First-principles data

Crystal  Space group  System  Theory  Remark  Result
zinc aluminate spinel  -  +2.4% biaxial strain in the (111) plane  r²SCAN  -  hole effective mass (harmonic mean over directions) 0.907 m_e; energy relative to the unstrained structure 14.76 meV/atom; average in-plane stress (tensile positive) 10.32 GPa
Li2HAsS4  P1  on the lattice of Li2HPS4  GGA-PBEsol  doubtful  hole effective mass (harmonic mean over directions) 1.590 m_e
SiN<sub>2</sub>  Pa-3, cubic  -1.2% biaxial strain in the (001) plane  SCAN+rVV10  doubtful  hole effective mass (harmonic mean over directions) 0.708 m_e
IrSF  P3m1, trigonal  -  rev-vdW-DF2  -  hole effective mass (harmonic mean over directions) 0.951 m_e; isotropic shear modulus μ (Hill approximation) 34.75 GPa; Hill-averaged Young's modulus 87.11 GPa; single-crystal elastic constant C11 197.3 GPa; single-crystal elastic constant C12 60.57 GPa